First-principles data

DFT (r2SCAN) predicts that an O atom (bonded to 2 Ga and 1 Zn; 3.52 Å from the defect) at an O vacancy holding one H (charge -1; as H on metal; the missing O was bonded to 2 Ga and 2 Zn; nearest metals Zn at 1.6 Å, Ga at 1.8 Å, Ga at 2.1 Å, Zn at 2.2 Å and Ga at 3.2 Å) in amorphous Ga-Zn oxide (Ga:Zn = 5:1) (remark: not checked against measurements; a learned potential made the glass; metals trap two of the electrons; without the cell's charged background, about 0.2 eV higher per unit of positive charge; with the core hole its sign may differ) has an initial-state O 1s binding-energy shift (relative to its element's mean in the defect-free film) of -0.78 eV and an initial-state O 1s binding-energy shift (relative to the same atom without the defect) of 0.11 eV.

harmonic transition-state theory on rev-vdW-DF2 predicts that the reaction Rh(acac)(CO)2* → Rh(CO)2* + acac* on Rh(111) precovered with 11.4 Al per nm² (1.57 nm² cell, acac: acetylacetonate) (remark: this method missed its lab check on clean surfaces' barriers; the layer has a lower arrangement that the search missed; the barrier may be far too high, as the path may not begin at the reactant's lowest pose; the surface itself rearranges; the layer rearranges into a higher form than its reference, and a lower one may exist; the search may have missed a lower arrangement of the layer; may be too fast, as any rise to the separated fragments isn't counted) has a log10 of the reaction probability per collision from the gas (300 °C) of 0.0.

rev-vdW-DF2 predicts that Fe5 adsorbed on single-layer 1T-HfS2 (lowest form found, unreacted with the surface) (remark: the same calculation in r2SCAN+rVV10 missed its lab check; a cluster reacted with the surface in this method; the flat form isn't level) has a binding energy per atom against isolated adatoms (positive if bound) of -0.32 eV, an energy to detach one atom as an isolated adatom of -0.62 eV, an energy per atom relative to the bulk metal of 1.47 eV and a binding energy per atom against free atoms (positive if bound) of 3.56 eV.

HSE06 on r²SCAN geometries predicts that an H atom (neighbours Ga at 1.60 Å (which has 4 O), In at 2.20 Å (4 O); nearest O at 2.34 and 2.46 Å) at an O vacancy holding one H (charge -1; as H on metal; the missing O was bonded to 3 In and 1 Ga; nearest metals Ga at 2.0 Å, In at 2.3 Å, In at 2.3 Å, In at 2.4 Å and Ga at 2.8 Å) in amorphous In-Ga-Zn oxide (In:Ga:Zn = 2:3:1) (remark: such values missed their lab check, which had only other elements; a learned potential made the glass; it may ionize in a larger cell; metals trap two of the electrons, and in HSE06 such forms are almost never as stable as charge +1; includes a lasting rearrangement of the glass) has a quadrupole coupling C_Q of ²H of 0.060 MHz and a field-gradient asymmetry η of 0.32.